Task: estimate the BEEF-vdW result for neutral Vac_La in Pd7La (space group Fm-3m) (32 atoms/cell) (remark: doubtful).
Answer: mean density of states in a window of roughly ±0.4 eV centred on EF 1.203 states/eV per atom

Q: What does DFT (r2SCAN) give for Cu_Pt (12-fold site) in Pt2Co (space group P-62m) (1 of 18 replaced)?
A: The mean density of states in a window of roughly ±0.4 eV centred on EF is 0.794 states/eV per atom, the spin polarisation near the Fermi level is -59.29 %, the net spin magnetic moment per cell is 25.54 Bohr magnetons and the largest on-site spin moment is 2.305 Bohr magnetons.